formula & space group & case & method & result \\
\hline
K2PtS2 & Immm & +1% biaxial strain in the (010) plane & HSE06 hybrid DFT & theoretical lowest direct band-gap energy E_dir 3.053 eV \\
YInAl2N4 & I-4 & +4.5% biaxial strain in the (001) plane & DFT (PBEsol) & theoretical band-gap energy 1.57 eV \\